Task: estimate the RPBE on rescaled r²SCAN geometries result for a free-standing 0.87 nm thick (111) film of TiSi2 (Fddd) (with a the shortest axis and c the longest, 14 atomic layers, both faces Si-terminated and cut 0.28 Å above the next Si layer, with 4.4 N atoms/nm² adsorbed in an ordered layer on the top face) (remark: not checked against measurements; for the clean film: partly reconstructed from the ideal cut).
Answer: adsorption energy per N atom (against ½ N2, negative if bound, without zero-point energy) -0.85 eV

Task: estimate the DD-RSH-CAM result for Ag(Bi) in rhombohedral Bi2Te3 (R-3m, rhombohedral).
Answer: distance from the Ag atom to its nearest neighbour, Te (charge -2) 2.79 Å and displacement of the Ag atom from the lattice site (charge -2) 0.82 Å